Simulation summary

C on Si's site with added F near the interface of nitrided SiO2 on the polar faces of 4H-SiC, 5.8 Å into the 4H-SiC from interface 1, the Si face, (0001), of 4H-SiC against nitrided SiO2 | HSE06 (remark: one site in one model; shallow levels aren't counted) | stable charge state q at E_F = E_V (4H-SiC) 1 e | equilibrium charge state at E_F = E_C in 4H-SiC -1 e